First-principles data

PBEsol ΔSCF on r2SCAN+rVV10 geometries run on bare NiSi(010), in the setting Pnma, whose b is the shortest axis, surface Ni atom (bonded to 4 Si, and to Si of the adsorbate; level with the adsorbate-free surface's top heavy atom) beside reacted Si2Cl6 (split into Cl4Si2 (on Ni and Si) and 2 × Cl (on Si)), coverage 0.89 per nm² (remark: its lab check passed, but had no case like this; the thin slab distorts; the surface is metastable, as it has a lower form; other products may be lower) finished: Ni 2p3/2 CLS relative to the substrate component = -0.04 eV